Calculated properties

Sc3Rh2In3 (space group P-62m), (10-10) slab, film thickness 6.4 Å by rMS-RPBEl (remark: doubtful: it includes the strain energy of another functional's geometry) -> γ_surf 1.5 J/m²
CuHfNS (space group R-3m), (11-20) slab, film thickness 5.4 Å by HSE12 -> calculated E_gap 1.7 eV
SrAu2SnS4 (space group I222) by PET-OMat-S+D3(BJ) (machine-learned potential) -> average volume per atom 25 A^3/atom
Ba4Pt8As3P (space group C222) by PET-MAD-S 1.6 (machine-learned potential) -> highest Γ-point phonon frequency of the simulation cell 496.2 cm-1, ΔE_mix vs. I41/amd BaPt2P and I41/amd BaPt2As -2.220 meV/atom
Ge6TeSe5 (space group Cm), (0 1 0) slab, film thickness 5.9 Å by r²SCAN -> mean NN distance 2.440 Å, slab thickness between the outermost nuclei 3.818 Å, smallest interatomic separation 2.320 Å
BaCaMnTe3 (space group Cmcm), Bi substituting for Te (6-fold site), 1 in 18 by WC (remark: not the ground state) -> total magnetic moment per cell 29 Bohr magnetons, largest atomic spin magnetic moment 4.333 Bohr magnetons
HfCoAl2 (space group P4/mmm), tantalum dopant on a hafnium site (TaHf), 1 of 8 replaced by GGA-PBEsol -> density of states within about 0.4 eV of the Fermi energy 0.622 states/eV per atom, spin polarization near the Fermi level -1.35 %, largest atomic spin magnetic moment 0.328 Bohr magnetons
Ag2HgSiS4 (space group Pmn21) by HSE -> ΔEf -0.4 eV per atom
BaRh4Sn6 (space group I-42m), (0 0 1) slab, film thickness 14.4 Å by HSE12s -> density of states within about 0.2 eV of the Fermi energy 0.331 states/eV per atom
Ba2CuO3 (space group Immm), S substituting for O (next to 2 Cu), 1 in 15 by vdW-DF3-opt1 -> density of states within about 0.4 eV of the Fermi energy 0.131 states/eV per atom
CrPd2Au6 (space group C2/m), (0 1 0) slab, film thickness 4.0 Å by WC (remark: not the ground state) -> calculated E_gap 0.0 eV
ordered InSe0.125S0.875 (space group Pm), phosphorus dopant on a sulfur site (PS) (site 1 of 7), 1 of 14 replaced by r²SCAN -> substitutional energy 2.3 eV
Ag5F3Br2 (space group C2/m), (1 0 0) slab, film thickness 15.4 Å by HSE -> calculated E_gap 1.2 eV
Ir5Co (space group P-62m), (10-10) slab, film thickness 12.1 Å by GGA-PBEsol (remark: not the ground state) -> mean NN distance 2.570 Å, slab thickness between the outermost nuclei 10.54 Å, smallest interatomic separation 2.518 Å
Ca3LaPd4 (space group P4/mmm), yttrium dopant on a calcium site (YCa) (next to 6 Ca and 8 Pd), 1 of 12 replaced by r²SCAN -> unit-cell parameter a 3.560 Å, unit cell dimension c 14.17 Å, doped-site bond distance d_avg, averaged over the 14 nearest neighbours 3.203 Å, atomic volume change ΔΩ/Ω0 0.226 %
CsVCl6 (space group F-43m), Ge substituting for V, 1 in 4 by PET-OMat-S (machine-learned potential) -> substitutional energy 2.6 eV
Sc9Ga3O2 (space group P-3m1), neutral Sc vacancy (13-fold site), 28-atom cell, from the pure elements by HSE (remark: doubtful: it includes the strain energy of another functional's geometry) -> ΔEf 0.7 eV
Ta2Pd3 (space group I4/mmm) by r²SCAN -> unit-cell parameter a 2.822 Å, unit cell dimension c 19.92 Å
Ca3Au2Ga7 (space group C2/m), hafnium dopant on a calcium site (HfCa) (16-fold site), 1 of 9 replaced by HSE -> substitutional energy 0.7 eV
ZrIrPt2 (space group P4/mmm), neutral zirconium vacancy defect (VZr), relative to the pure elements, supercell of 32 atoms by GGA-PBEsol -> ΔEf 5.4 eV
iodine (space group P2/c), neutral interstitial copper atom (Cu_i), relative to the pure elements, supercell of 32 atoms by rVV10 -> ΔEf 0.5 eV
SnFBr (space group P21/m), sheet, 2 layers by r²SCAN+rVV10 -> cleaving energy 0.3 J/m²
InGa4AsSb4 (space group R3m), neutral interstitial gallium (Ga_i), relative to the pure elements, supercell of 30 atoms by r²SCAN -> ΔEf 2.0 eV
Ta4Mo (space group R-3m), (0001) slab, film thickness 9.4 Å by MS0 -> γ_surf 3.4 J/m²
Sc5ZrAg4 (space group P4/mmm) by GGA-PBEsol -> average volume per atom 20 A^3/atom
Sn2WMoS8 (space group P3m1), neutral S-on-Sn antisite (site 1 of 2), 36-atom cell, from the pure elements by SevenNet-0+D3(BJ) (machine-learned potential) -> ΔEf 1.4 eV
Ba2AgIn3Sn4 (space group P-4m2), neutral indium vacancy defect (VIn) (4-fold site), 30-atom simulation cell by optB88-vdW -> density of states within about 0.4 eV of the Fermi energy 0.377 states/eV per atom
rock-salt chromium nitride, (0 0 1) slab, film thickness 18.2 Å by r²SCAN+rVV10 (remark: not the ground state) -> WF 3.8 eV
orthorhombic copper germanium selenide (space group Imm2), lead dopant on a germanium site (PbGe), 1 of 5 replaced by r²SCAN -> unit-cell parameter a 4.022 Å, unit cell dimension b 11.85 Å, unit cell dimension c 5.565 Å, doped-site bond distance d_avg, averaged over the 4 nearest neighbours 2.750 Å, atomic volume change ΔΩ/Ω0 2.487 %
LiO2Cl, sulfur dopant on a chlorine site (SCl) in a sheet, 1 of 8 replaced by DFT-LDA (remark: doubtful) -> E_vac − E_VBM 3.6 eV
TaFe4Zn (space group F-43m), molybdenum dopant on a tantalum site (MoTa), 1 of 4 replaced by r²SCAN (remark: doubtful) -> unit-cell parameter a 6.727 Å, doped-site bond distance d_avg, averaged over the 16 nearest neighbours 2.815 Å, atomic volume change ΔΩ/Ω0 -0.319 %
Ag2CuAl2 (space group R3m), (11-20) slab, film thickness 4.3 Å by HSE -> calculated E_gap 0.0 eV